RPA@r2SCAN run on tetragonal CuNb (No. 129) finished: formation energy = 0.14 eV/atom